Calculated properties

Formula & Space group & System & Method & Shortest chlorine-molybdenum distance [Å] & Shortest chlorine-phosphorus distance [Å] & d(Cl–V_P) with the vacancy at the nearest ideal P site [Å] \\
\hline
MoP & P$\bar{6}$m2 & Cl bound to the P vacancy, Cl with 6 Mo and 2 P neighbors & r2SCAN & 2.50 & 3.16 & 0.00 \\